DFT results

Compound  Case  Method  Remark  Electric quadrupole coupling constant C_Q of the O-17 nucleus [MHz]
InGaZnO4 in the amorphous phase  O atom (bonded to 2 In, 1 Ga and 1 Zn; 2.72 Å from the defect) at an O vacancy (charge +2; the missing O was bonded to 1 In and 3 Zn; nearest metals Zn at 2.2 Å, In at 2.2 Å, Zn at 2.4 Å, Zn at 2.5 Å and Zn at 3.3 Å)  LAK on r²SCAN geometries  such values missed their lab check; a learned potential made the glass  -2.81